With DFT (r2SCAN), we obtain for rock-salt CrN (space group Fm-3m) (remark: not the ground state) a net magnetic moment of 1.47 μB per atom.

With PET-MAD-S 1.6 (machine-learned potential), we obtain for Pt$_2$GeSi (space group Pmc2$_1$, No. 26) (+2.4% uniaxial deformation along [001]) a volume of 15.9 Å³ per atom.